Calculated properties

Formula; Space group; Method; Lowest Γ-point phonon frequency excluding acoustic modes (imaginary reported as negative) [cm^-1]
InGa3As3P; Pm; GGA-PBEsol; 50.83